Calculations on a substitutionally disordered alloy of Ti0.25Mn0.75B2 [P6/mmm] with r²SCAN yield a formation energy of -0.5 eV/atom.

Calculations on Rb vacancy hopping in cubic perovskite HgRbF3 (ion charge: 1, path: the easiest) with HSE06 on a learned potential's paths yield an activation barrier for hopping of 0.95 eV.

Calculations on the Cu(i)-Ga(Si) complex in α-quartz SiO2 [P3221] with HSE yield a pairing energy (> 0 is attractive) for p-type limit, E_F = E_v of 1.30 eV, a pairing energy (> 0 is attractive) for E_F = E_v + E_g/2 of 1.48 eV and a pairing energy (> 0 is attractive) for neutral defects of 6.56 eV.

With r²SCAN+U, we obtain for a (101) slab of Ni4ZnO5 [C2/m] (top layer Ni4ZnO5, then Ni4ZnO5) a calculated surface electronic gap of 2.43 eV.